[r2SCAN+rVV10] cubic Sn2Na2O3 (space group I213): gravimetric capacity from sodium released in the initial oxidation step = 162 mAh/g, Na capacity of the first reduction step = 40 mAh/g